{"formula": "Mg4HgPbSe4Te2", "sg": "No. 8", "case": "+3% biaxial strain parallel to (010), zero out-of-plane strain", "xc": "DD-RSH-CAM", "calculated band gap [eV]": 1.88}
{"formula": "WNb2Pt", "sg": "Amm2", "xc": "HSE03", "calculated band gap [eV]": 0.00}
{"formula": "AlGa3Te3Se", "sg": "No. 8", "case": "ε_biax = -0.5% in the (001) plane", "xc": "r2SCAN+D3(BJ)", "calculated band gap [eV]": 0.99}
{"formula": "Co-Pt-Ni-Al compound Co2Pt2Ni3Al7", "sg": "No. 123", "case": "ε_biax = +1% in the (001) plane", "xc": "DFT-HSE06", "calculated band gap [eV]": 0.00}